crystal	system	method	remark	mean ICOHP of the intact back bonds to Sn before the modification (surface O bonded to 1 H of the added atoms) [eV]	mean ICOHP of the intact back bonds to Sn after the modification (surface O bonded to 1 H of the added atoms) [eV]
SnO2(110) (rutile, initially clean) + 7.0 HBr(ads) per nm²	1.29 nm² slab cell	r2SCAN+rVV10	a rebuilt layer, which a real surface needn't reach; from a provisional projection; sensitive to the slab's thickness	-6.07	-4.91